First-principles data

At the r2SCAN level, an In atom (bonded to 5 O; to 6 O without the defect; 2.15 Å from the defect) at an O vacancy (charge +2; the missing O was bonded to 3 In and 1 Ga; nearest metals In at 2.2 Å, Ga at 2.4 Å, In at 2.4 Å, In at 2.6 Å and Ga at 3.4 Å) in glassy InGaZnO4 (remark: not checked against measurements; a learned potential made the glass; without the cell's charged background, about 0.2 eV higher per unit of positive charge; with the core hole its sign may differ) shows an initial-state In 1s core-level shift (CLS) from the mean In binding energy in the defect-free film of 0.27 eV and an In 1s binding energy shift in the initial-state approximation, relative to the same atom without the defect of 0.39 eV.